DFT results

r²SCAN+rVV10 gives the ligand transfer O* + Hhfac → O-H* + hfac*, which hands hfac to a top Mo atom (originally bonded to 6 O) on pristine α-MoO3(010) (periodic surface cell, 1.29 nm² in area) (remark: not checked against measurements; a surface atom is also pulled from its site; the slab may be too thin) a reaction energy referenced to the separated reactants of 0.38 eV.